Simulation summary

formula & symmetry & theory & remark & result \\
\hline
Na2NiZnO4 & P2/m & SOGGA & - & density of states within about 0.2 eV of the Fermi level 0.391 states/eV per atom \\
FrYS2 & P6_3/mmc & r2SCAN & without LO-TO splitting & highest zone-center phonon frequency 306 cm⁻¹ \\